First-principles data

Task: estimate the GGA-PBEsol result for GaIn2BAs4 (P3m1).
Answer: lowest optical phonon frequency at Γ (imaginary shown as negative) 32.52 cm⁻¹

Task: estimate the PET-OMat-S (machine-learned potential) result for Rb2RuClBr5 (#107).
Answer: lowest optical phonon frequency at Γ (imaginary shown as negative) 15.99 cm⁻¹

Task: estimate the r²SCAN result for Cu2GeSSe2 (#36) (+1.2% isotropic strain within the (010) plane).
Answer: lowest optical phonon frequency at Γ (imaginary shown as negative) 55.09 cm⁻¹

Q: What does GGA-PBEsol give for Zr2NiGe (#11)?
A: The lowest optical phonon frequency at Γ (imaginary shown as negative) is 93.41 cm⁻¹.

Task: estimate the LDA result for HfAuLi2 (#216) (lattice fixed to that of HfAuZn2).
Answer: lowest optical phonon frequency at Γ (imaginary shown as negative) 127.5 cm⁻¹

Q: What does AM05 give for D022 VNi3 (#139) (+1.5% isotropic strain within the (001) plane)?
A: The lowest optical phonon frequency at Γ (imaginary shown as negative) is 223.8 cm⁻¹.

Task: estimate the PET-MAD-S 1.6 (machine-learned potential) result for BaSnF6 (#225) (biaxially strained by +1.6% in the (001) plane, cell otherwise fixed).
Answer: lowest optical phonon frequency at Γ (imaginary shown as negative) 38.24 cm⁻¹

Task: estimate the GGA-PBEsol result for CoRu7 (Fm-3m).
Answer: lowest optical phonon frequency at Γ (imaginary shown as negative) 114.7 cm⁻¹

Q: What does GGA-PBEsol give for Na3HF2 (#71) (uniaxially strained by +0.8% along [001])?
A: The lowest optical phonon frequency at Γ (imaginary shown as negative) is 148.6 cm⁻¹, the average high-frequency dielectric constant is 2.231 and the long-wavelength refractive index n∞ averaged over polarisation directions is 1.494.

Q: What does MACE-MPA-0 (machine-learned potential) give for Li5AgCu4 (#65) (uniaxially strained by -0.75% along [100])?
A: The lowest optical phonon frequency at Γ (imaginary shown as negative) is 61.56 cm⁻¹.

Q: What does PET-OMAD-S (machine-learned potential) give for SrPt2ZnMg (I-4m2)?
A: The lowest optical phonon frequency at Γ (imaginary shown as negative) is 79.51 cm⁻¹.

Task: estimate the r²SCAN result for MgSb4O8 (#2) (lattice fixed to that of MgBi4O8).
Answer: lowest optical phonon frequency at Γ (imaginary shown as negative) -181.9 cm⁻¹

Task: estimate the GGA-PBEsol result for In5Ga2N5As2 (R3m) (at 3 GPa).
Answer: lowest optical phonon frequency at Γ (imaginary shown as negative) 16.77 cm⁻¹

Q: What does GGA-PBEsol give for Cd2InBiO6 (#146)?
A: The lowest optical phonon frequency at Γ (imaginary shown as negative) is 93.00 cm⁻¹.

Measurements on unstrained Ga2O3 (C2/m) find a refractive index of 1.88 (single crystal, at 980 nm, higher of two values). Measurements on unstrained Ga2O3 (β, C2/m) find an electronic permittivity of 3.57.
Q: What does r²SCAN give for monoclinic Ga2O3 (-2.4% isotropic strain within the (100) plane)?
A: The lowest optical phonon frequency at Γ (imaginary shown as negative) is 104.1 cm⁻¹, the average high-frequency dielectric constant is 3.733 and the long-wavelength refractive index n∞ averaged over polarisation directions is 1.932.

Q: What does r²SCAN give for MgCN2 (#166) (-1% isotropic strain within the (0001) plane)?
A: The lowest optical phonon frequency at Γ (imaginary shown as negative) is 265.6 cm⁻¹, the average high-frequency dielectric constant is 3.220, the long-wavelength refractive index n∞ averaged over polarisation directions is 1.794 and the birefringence Δn (ne − no) is 0.507.

Task: estimate the r²SCAN result for Mg2CdZnSe4 (#38).
Answer: lowest optical phonon frequency at Γ (imaginary shown as negative) 39.91 cm⁻¹, average high-frequency dielectric constant 5.222 and long-wavelength refractive index n∞ averaged over polarisation directions 2.285

Task: estimate the PET-OMAD-S (machine-learned potential) result for BaSrAg2Sb2 (#164).
Answer: lowest optical phonon frequency at Γ (imaginary shown as negative) 44.46 cm⁻¹

Task: estimate the r²SCAN result for Ba2N2Br (#15) (uniaxially strained by -0.8% along [100]).
Answer: lowest optical phonon frequency at Γ (imaginary shown as negative) 58.86 cm⁻¹

Task: estimate the PET-OMat-S (machine-learned potential) result for RuCoAl (#63).
Answer: lowest optical phonon frequency at Γ (imaginary shown as negative) 25.24 cm⁻¹

Task: estimate the r²SCAN result for La2Zr2O5S2 (I4/mmm) (at 6 GPa).
Answer: lowest optical phonon frequency at Γ (imaginary shown as negative) 53.61 cm⁻¹

Q: What does GGA-PBEsol give for Pb2HgZnTe4 (#25)?
A: The lowest optical phonon frequency at Γ (imaginary shown as negative) is 11.35 cm⁻¹.

Q: What does EAM (force field) give for TiNi2 (#227) (uniaxially strained by +1.6% along [001])?
A: The lowest optical phonon frequency at Γ (imaginary shown as negative) is 81.08 cm⁻¹.

Task: estimate the r²SCAN result for SrB2SiS6 (#1).
Answer: lowest optical phonon frequency at Γ (imaginary shown as negative) 75.49 cm⁻¹, average high-frequency dielectric constant 5.444 and long-wavelength refractive index n∞ averaged over polarisation directions 2.333

Task: estimate the PET-MAD-S 1.6 (machine-learned potential) result for In2PBi (R3m) (on the lattice of In2PSb).
Answer: lowest optical phonon frequency at Γ (imaginary shown as negative) 20.11 cm⁻¹

Task: estimate the PET-OMAD-S (machine-learned potential) result for Mg2Hg5S7 (R3m) (+4.5% shear strain between [0001] and [1-100]).
Answer: lowest optical phonon frequency at Γ (imaginary shown as negative) 14.58 cm⁻¹

Task: estimate the EAM (force field) result for Ni2Co3Pd (#187).
Answer: lowest optical phonon frequency at Γ (imaginary shown as negative) 57.33 cm⁻¹

Task: estimate the HSE result for SrCaAu2Zn (#44) (uniaxially strained by +2% along [001]).
Answer: lowest optical phonon frequency at Γ (imaginary shown as negative) 53.59 cm⁻¹

Q: What does GGA-PBEsol give for Ti2Ni (#139)?
A: The lowest optical phonon frequency at Γ (imaginary shown as negative) is 179.9 cm⁻¹.

Task: estimate the r²SCAN result for TaNbCo4Al6 (#139) (-1% isotropic strain within the (100) plane).
Answer: lowest optical phonon frequency at Γ (imaginary shown as negative) 125.0 cm⁻¹

Q: What does PET-OMat-S (machine-learned potential) give for Y2ZrP3 (#139)?
A: The lowest optical phonon frequency at Γ (imaginary shown as negative) is 101.0 cm⁻¹.

Q: What does PET-OMAD-S (machine-learned potential) give for Sc3Bi2Se (#71)?
A: The lowest optical phonon frequency at Γ (imaginary shown as negative) is 39.08 cm⁻¹.